{"formula": "bare TiN(100)", "case": "Mo(C6H6)2 adsorbed on a full inhibitor layer of bis(dimethylamino)dimethylsilane (bound by SiMe2(NMe2)2 → SiC4H12N* + C2H6N*; 1.1 per nm²), less one molecule per cell,, 1.78 nm² cell", "xc": "r2SCAN+rVV10", "remark": "not checked against measurements; a structure isn't fully relaxed; its electronic state is in doubt", "molecular E_ads, negative for exothermic adsorption [eV]": -0.98}
{"formula": "pristine Mo(110)", "case": "MoCl5 adsorbed on a full inhibitor layer of tris(dimethylamino)(methyl)silane (bound by SiMe(NMe2)3 → SiC5H15N2* + C2H6N*; 1.3 per nm²), less one molecule per cell,, 1.54 nm² cell", "xc": "optB88-vdW//r2SCAN+rVV10", "remark": "not checked against measurements; its electronic state is in doubt", "molecular E_ads, negative for exothermic adsorption [eV]": -6.67}
{"formula": "a-Si3N4 surface bearing 4.3 NH2 groups and 4.3 NH groups per nm²", "case": "MoO2Cl2 adsorbed on a full inhibitor layer of HCOOH (bound by HCOOH + NH2* → CHO2* + NH3; 4.3 per nm²), less one molecule per cell,, 1.16 nm² cell", "xc": "HSE06-D3(BJ)//r2SCAN+rVV10", "remark": "not checked against measurements; one patch of a glass that a learned potential made; the slab has a lower form", "molecular E_ads, negative for exothermic adsorption [eV]": -1.25}
{"formula": "amorphous SiO2 surface with an OH density of 4.1 nm⁻²", "case": "(cyclopentadienyl)tris(dimethylamido)hafnium adsorbed on a full inhibitor layer of butanoic acid (bound by nPrCOOH + OH* → C4H7O2* + H2O; 3.4 per nm²), 1.45 nm² cell", "xc": "r2SCAN+rVV10", "remark": "not checked against measurements; one patch of a glass that a learned potential made; the slab has a lower form", "molecular E_ads, negative for exothermic adsorption [eV]": -0.84}